Calculated properties

HSE06 hybrid DFT gives C on Si's site next to interstitial F in diamond cubic Si in Fd-3m (charge 0, spin 1/2, about Cs symmetry, nucleus: Si with 1 F at 1.75 Å and 3 Si at 2.33 Å, 3.54 Å from the atom with the most spin) (remark: this charge is never the stable one; probably depends on the cell's size; the isotropic part lacks core polarization) a smallest-magnitude principal value of the ²⁹Si hyperfine tensor of -17.9 MHz, a ²⁹Si A-tensor principal component of second-largest magnitude of -17.9 MHz and a silicon-29 hyperfine interaction along the principal axis of strongest coupling of -21.3 MHz.